Simulation summary

Crystal, System, Method, Remark, Result
a-SiO2 (4.1 OH/nm²), "reaction O-H* + O-Zr(NEt2)3* → (O)2Zr(NEt2)2* + HNEt2 (later ligand exchange; following O-H* + Zr(NEt2)4 → O-Zr(NEt2)3* + HNEt2; the grafted Zr is bonded to one O of the surface), 1.45 nm² cell", RPBE//r2SCAN+rVV10, not checked against measurements; may be largely strain; one patch of a glass that a learned potential made, "reaction energy to the separated products -1.11 eV; ΔE_r to the adsorbed state, before desorption -0.34 eV; desorption energy E_des of the gaseous product -0.76 eV"
"hydrogen-passivated (2×1) reconstruction of the germanium (001) surface, outside the reaction site", "reaction AsH2* + H* → AsH* + H2(g) (elimination from an adsorbed fragment; the group's H leaves with the other site's H) at the two atoms of one dimer (Ge-AsH2 and Ge-H), 2.56 nm² cell", HSE06-D3(BJ)//r2SCAN+rVV10, not checked against measurements, reaction energy to the separated products at the best site found 0.90 eV